{"formula": "the aqueous cleavage of the Si-N bond of Si(NH2)3-N(SiH3)2 (a cluster model of silicon nitride) by acetic acid", "case": "3 further explicit waters, etchant at 1 mol/L, associative path", "xc": "ωB97M-V/SMD//B3LYP-D4", "remark": "this method missed its lab check", "Gibbs energy of the third intermediate relative to the separated reactants (adduct, 25 °C) [kJ/mol]": -15.4, "Gibbs energy of the fourth transition state relative to the separated reactants (Si-N breaks, 25 °C) [kJ/mol]": 61.0, "Gibbs energy of the product complex relative to the separated reactants (25 °C) [kJ/mol]": -40.8}
{"formula": "cyclo[C(CH₂CH₃)(SiH₃)CHCHCHCH] adsorbate on the Si-terminated IrSi(011) facet (axes b < a < c)", "xc": "rev-vdW-DF2", "shortest bond from adsorbate C to surface Si [Å]": 1.93, "shortest bond from adsorbate C to surface Ir [Å]": 2.30, "longest C-C bond length within the adsorbate [Å]": 1.57, "C-Si bond length within the adsorbate [Å]": 1.92, "Si-H bond length within the adsorbate [Å]": 1.49}
{"formula": "fluorine adatom on fluorine-precovered molybdenum (321) (7.2 × 10¹⁴ preadsorbed atoms/cm²)", "case": "1.11 nm² cell", "xc": "rev-vdW-DF2", "net Bader charge on the adsorbate [e]": -0.72, "work function change on adsorption [eV]": 0.00, "highest harmonic wavenumber of the adsorbate [cm-1]": 374}
{"formula": "gas-phase reaction AlF3 + H2O → AlF2(OH) + HF", "xc": "transition-state theory on r²SCAN-D4//PBE0-D3(BJ)", "remark": "not checked against measurements; the saddle lies below the separated products; the barrier from the reactants' complex may be much higher", "log10 of the rate per molecule in s⁻¹ under 100 Pa of the co-reactant (200 °C)": 2.3, "log10 of the rate per molecule in s⁻¹ under 100 Pa of the co-reactant (300 °C)": 2.5, "log10 of the rate per molecule in s⁻¹ under 100 Pa of the co-reactant (400 °C)": 2.7}
{"formula": "Si–O bond cleavage in Si(OSiH₃)₂F-OSiH₃ (a cluster model of SiO₂) by HCl in aqueous solution", "case": "3 further explicit waters, etchant at 1 mol/L, its parts already together, associative path", "xc": "B3LYP-D4/C-PCM", "remark": "this method missed its lab check", "Gibbs energy rise at 25 °C (between the two points that set ωB97M-V's barrier) [kJ/mol]": 105.4}
{"formula": "gas-phase reaction HCl + Si(NH2)(OSiH3)3 → NH3 + SiCl(OSiH3)3", "case": "second reactant: a molecular model of an amino group on oxide; surface modeled: silicon oxynitride", "xc": "CCSD(T)//ωB97X-D3(BJ)", "remark": "not checked against measurements", "reaction enthalpy at 298 K [kJ/mol]": -29.1}
{"formula": "step in which surface-bound Al(CH₃CH(CH₂)CH₃)2 and ScI₃ react to leave Al(CH₃CH(CH₂)CH₃)2I and ScI₂ bound to the (111) face of Al₃Sc terminated by aluminum and scandium", "xc": "harmonic transition-state theory on rev-vdW-DF2", "remark": "this method missed its lab check on barriers; an adsorbate has partly split; close to its periodic image, so may depend on the cell's size", "log10 of the backward rate constant in s⁻¹ (300 °C, per site at unit coverages)": 7.9}
{"formula": "O-covered TiN(111) (1 ML O in the sites the next N layer would occupy), 1/3 of the O carrying H", "case": "dicarbonyl(cyclopentadienyl)(ethyl)ruthenium adsorbed, 0.93 nm² cell", "xc": "transition-state theory on optB88-vdW//r²SCAN+rVV10", "remark": "not checked against measurements", "Arrhenius activation energy of molecular desorption (250 °C) [eV]": 0.91, "log10 of the rate constant of molecular desorption in s⁻¹ (150 °C)": 7.4, "log10 of the rate constant of molecular desorption in s⁻¹ (250 °C)": 9.5, "log10 of the rate constant of molecular desorption in s⁻¹ (350 °C)": 10.9, "log10 of the rate constant of molecular desorption in s⁻¹ (450 °C)": 11.9}